Simulation summary

formula, space group, system, functional, remark, result
theta-tantalum nitride, -, "H substitutional on N (H_N), 5.56% H-doped", rev-vdW-DF2, -, density of states within about 0.4 eV of the Fermi energy 0.220 states/eV per atom
InGaS2, I4/mcm, "neutral S interstitial, 32-atom cell", DFT-r2SCAN, -, density of states within about 0.4 eV of the Fermi energy 0.097 states/eV per atom
GaCo₂Y₂, "C2/c, no. 15", -, DFT-PBEsol, -, density of states within about 0.4 eV of the Fermi energy 0.842 states/eV per atom; spin polarization near EF -4.49 %; Hill-averaged shear modulus GH 39.25 GPa; aggregate Young's modulus Y (VRH) 104.2 GPa; maximum local spin moment 0.200 μ_B; VRH Poisson's ratio 0.327
Nb₂Ti₅C₆N, "P1, no. 1", -, DFT-HSE06, -, density of states within about 0.4 eV of the Fermi energy 0.221 states/eV per atom
Ga₃BN₂P₂, "P3m1, no. 156", "neutral missing Ga atom (V_Ga) (site 2 of 3), 32 atoms per supercell", DFT (LDA), -, density of states within about 0.4 eV of the Fermi energy 0.151 states/eV per atom
SnAg₃Ba, "I4mm, no. 107", "Cu substitutional on Ag (Cu_Ag) (5-fold site), on 1 of 15 sublattice sites", r²SCAN+D3(BJ), -, density of states within about 0.4 eV of the Fermi energy 0.405 states/eV per atom
Co₅Ti₃B₂, "P4/mbm, no. 127", "neutral missing Ti atom (V_Ti) (8-fold site), 40 atoms per supercell", optPBE-vdW, -, density of states within about 0.4 eV of the Fermi energy 0.631 states/eV per atom
Sc₃CAs, "Cmcm, no. 63", "La substitutional on Sc (La_Sc) (14-fold site), 16.7% La-doped", DFT-PBEsol, -, density of states within about 0.4 eV of the Fermi energy 0.789 states/eV per atom
Ta₄Zr₃C₇, "Cm, no. 8", -, r²SCAN+SOC, -, density of states within about 0.4 eV of the Fermi energy 0.259 states/eV per atom
Zr₃SSe₄Te, "P3m1, no. 156", "As substitutional on S (As_S), on 1 of 4 sublattice sites", vdW-DF2, "doubtful: the average over energy may be far from the value at the Fermi level itself, and can even change the other way", density of states within about 0.4 eV of the Fermi energy 0.170 states/eV per atom
Y₄As₃Sb, "Cmmm, no. 65", -, r²SCAN+SOC, -, density of states within about 0.4 eV of the Fermi energy 0.101 states/eV per atom
Pd₃B, "Pnma, no. 62", "Pt substitutional on Pd (Pt_Pd) (13-fold site), on 1 of 24 sublattice sites", HSE03, -, density of states within about 0.4 eV of the Fermi energy 0.292 states/eV per atom
Ta2Se, P4/nmm, "Re substituting for Ta (14-fold site), 1 in 16", HSE12s, -, density of states within about 0.4 eV of the Fermi energy 0.523 states/eV per atom
TaSiC₂, "R3m, no. 160", "neutral missing C atom (V_C) (site 6 of 8), 48 atoms per supercell", SOGGA, -, density of states within about 0.4 eV of the Fermi energy 0.280 states/eV per atom
NiIr, "R3̄m, no. 166", "Au substitutional on Ni (Au_Ni), on 1 of 16 sublattice sites", DFT-PBEsol, -, density of states within about 0.4 eV of the Fermi energy 1.520 states/eV per atom
Ta5W2, R-3m, "neutral Ta-on-W antisite, 28-atom cell", OFR2, -, density of states within about 0.4 eV of the Fermi energy 0.999 states/eV per atom
AgRhP₂O₈, "C2/m, no. 12", -, DFT-HSE06, -, density of states within about 0.4 eV of the Fermi energy 0.009 states/eV per atom; maximum local spin moment 0.575 μ_B
IrFeTiHf, "F4̄3m, no. 216", -, DFT-r2SCAN, -, density of states within about 0.4 eV of the Fermi energy 0.479 states/eV per atom; spin polarization near EF 36.44 %; maximum local spin moment 1.921 μ_B
Ca2CuO3, Immm, "Mg substituting for Cu, 1 in 5", DFT (LDA), -, density of states within about 0.4 eV of the Fermi energy 0.127 states/eV per atom
Pt₂YCa, "Fm3̄m, no. 225", "Al substitutional on Pt (Al_Pt), on 1 of 16 sublattice sites", DFT-PBEsol, -, density of states within about 0.4 eV of the Fermi energy 0.465 states/eV per atom
ZnAu₄Sr₂Si₃, "C222, no. 21", "Ge substitutional on Si (Ge_Si) (5-fold site), on 1 of 9 sublattice sites", r²SCAN+SOC, -, density of states within about 0.4 eV of the Fermi energy 0.368 states/eV per atom
In₂IrBa, "R3m, no. 160", -, N12, -, density of states within about 0.4 eV of the Fermi energy 0.584 states/eV per atom
Bi₃Se₄, "R3̄m, no. 166", -, PBEsol+D3(BJ), -, density of states within about 0.4 eV of the Fermi energy 0.361 states/eV per atom
Au₃NiAs₈, "R3̄, no. 148", -, DFT-PBEsol, -, density of states within about 0.4 eV of the Fermi energy 0.416 states/eV per atom; Hill-averaged shear modulus GH 46.14 GPa; aggregate Young's modulus Y (VRH) 121.9 GPa; C11 174.3 GPa; C12 80.40 GPa; C13 89.12 GPa